Computed values

formula  space group  system  method  N(E) within ~0.4 eV of EF [states/eV per atom]
IrO2  P42/mnm  neutral Ir vacancy, 24-atom cell  r2SCAN  0.534
NbZrN₂  P6̄m2, No. 187  S atom occupying a N lattice site, 1 in 18  r2SCAN  0.375